Computed values

[GGA-PBEsol] ScPtSn, (110) film, about 9 Å thick, with Au for the outermost Pt: density of states within about 0.2 eV of the Fermi level = 0.879 states/eV per atom
[TASK] Mg4IrCu2 (R-3m): density of states within about 0.2 eV of the Fermi level = 0.388 states/eV per atom
[GAM] trigonal ordered Hf1.5Ti0.5BiP (11-20) (P3m1), film thickness 3.8 Å: density of states within about 0.2 eV of the Fermi level = 0.647 states/eV per atom
[GGA-PBEsol] monoclinic Ag2Al (100) (C2/m), film thickness 14.8 Å: density of states within about 0.2 eV of the Fermi level = 0.286 states/eV per atom
[LDA] monoclinic NiSn6Bi (110) (C2/m), film thickness 17.1 Å: density of states within about 0.2 eV of the Fermi level = 0.458 states/eV per atom
[GGA-PBEsol] MgNbCo2, film, in (110) orientation,, ≈9 Å thick, Co → Ir substitution at the outermost Co sites: density of states within about 0.2 eV of the Fermi level = 0.597 states/eV per atom
[HSE] monoclinic PdAgS4 (010) (P2/c), film thickness 7.7 Å: density of states within about 0.2 eV of the Fermi level = 0.408 states/eV per atom
[HSE] rhombohedral Zr2W2C3 (R-3m): density of states within about 0.2 eV of the Fermi level = 0.278 states/eV per atom
[GGA-PBEsol] tetragonal Ti3Nb2Ru5 (101) (P4/mmm), film thickness 9.0 Å: density of states within about 0.2 eV of the Fermi level = 0.764 states/eV per atom
[HSE] Ru2AuAl3, film, in (110) orientation,, approximately 11 Å thick, indexed in the ordered unit cell, with Ga on the outermost Al sites: density of states within about 0.2 eV of the Fermi level = 0.193 states/eV per atom
[r²SCAN] Hf5RuRh4 (P4/mmm), (110) surface, 4.6 Å film (remark: doubtful): density of states within about 0.2 eV of the Fermi level = 0.599 states/eV per atom
[r²SCAN] tetragonal HfTaC2 (P4/nmm): density of states within about 0.2 eV of the Fermi level = 0.254 states/eV per atom
[r²SCAN+rVV10] tetragonal NiCu2Al3 (P4/mmm): density of states within about 0.2 eV of the Fermi level = 0.206 states/eV per atom
[GGA-PBEsol] orthorhombic Hf2Zr3Rh3 (100) (Immm), film thickness 5.1 Å: density of states within about 0.2 eV of the Fermi level = 0.879 states/eV per atom
[HSE] rhombohedral La2Sc (10-10) (R32), film thickness 7.1 Å: density of states within about 0.2 eV of the Fermi level = 1.249 states/eV per atom
[r²SCAN+D3(BJ)] LaIr2Al2 (P4/nmm): density of states within about 0.2 eV of the Fermi level = 0.443 states/eV per atom